First-principles data

According to DFT (r2SCAN), La$_{6}$FeSn$_{2}$ in Fm-3m has a states at the Fermi level per eV per atom of its element (La 5d) of 0.74, a states at the Fermi level per eV per atom of its element (La 4f) of 0.080, a states at the Fermi level per eV per atom of its element (Fe 3d) of 0.20, a states at the Fermi level per eV per atom of its element (Sn 5s) of 0.002 and a states at the Fermi level per eV per atom of its element (Sn 5p) of 0.11.